At the DFT (r2SCAN) level, Ti3Mn2 (P4/mmm) shows a R at λ = 450 nm of 49 %, a R at λ = 550 nm of 47 %, a R at λ = 633 nm of 47 % and a R at λ = 650 nm of 48 %.